DFT results

Calculations on Sr2NiAl (R3m) with r2SCAN meta-GGA (remark: without LO-TO splitting) yield a highest zone-center phonon frequency of 282 cm-1. With rVV10, we obtain for YVS4 (P-1) (at 2 GPa) (remark: without LO-TO splitting) a highest zone-center phonon frequency of 519 cm-1.